C16H24Cl4N2Pd (C2) by HSE06 -> computed least direct gap 3.46 eV, computed band gap with spin-orbit coupling 3.40 eV
LaV3O9 (C2221) by HSE06 -> computed least direct gap 4.27 eV, computed band gap with spin-orbit coupling 4.13 eV
C6H8NO3P (P21) by r²SCAN+rVV10 -> computed least direct gap 4.24 eV
C12H14N2O2 (P-1) by HSE06 -> computed least direct gap 2.88 eV, computed band gap with spin-orbit coupling 2.88 eV
TiCrSr2O6 (C2/m) by HSE06 -> computed least direct gap 1.50 eV
C6H4N2O7U (C2) by HSE06 -> computed least direct gap 4.16 eV, computed band gap with spin-orbit coupling 4.00 eV, computed least direct gap with spin-orbit coupling 4.00 eV
U2Tl2LiS6 (C2/m) by HSE06 -> computed least direct gap 0.65 eV
RbNaPuF6 (P-31c) by r²SCAN+U -> computed least direct gap 2.26 eV, computed band gap with spin-orbit coupling 2.06 eV